Simulation summary

a-HfO<sub>2</sub> (6.7 OH/nm²), reaction O-H* + Hf(NMe2)4 → O-Hf(NMe2)3* + HNMe2 (Hf(NMe2)4 = tetrakis(dimethylamido)hafnium) at a full inhibitor layer of 1-octanethiol (bound by OctSH + OH* → C8H17S* + H2O; 4.2 per nm²), less one molecule per cell,, 1.19 nm² periodic slab model | r2SCAN+rVV10 (remark: not checked against measurements; an unconfirmed saddle; one patch of a glass that a learned potential made) | apparent barrier (transition state vs. separated reactants) 1.00 eV | surface reaction barrier starting from the adsorbed state 1.73 eV | inhibitor-induced shift in transition-state energy (inhibited minus uninhibited surface, each at its best site) 3.06 eV
bare (0001) face of ruthenium, reaction [C5H7O2]* + HfCp2Me2 → Me* + [C5H7O2]Hf(C5H5)2Me* (HfCp2Me2 = bis(cyclopentadienyl)dimethylhafnium) at a full inhibitor layer of acetylacetone (enol) (bound by Hacac → C5H7O2* + ½ H2; 2.5 per nm²), 1.57 nm² periodic slab model | rev-vdW-DF2//r2SCAN+rVV10 (remark: not checked against measurements; other bonds change too) | apparent barrier (transition state vs. separated reactants) 0.20 eV | surface reaction barrier starting from the adsorbed state 1.01 eV | reaction energy to the adsorbed products, relative to the separated reactants -1.34 eV